DFT results

HSEsol predicts that Cr₂F₈LiNa (Immm) has a maximum atom-resolved spin moment of 2.387 μ_B.

PBEsol predicts that spinel MnO₄Rh₂ has a maximum atom-resolved spin moment of 4.161 μ_B.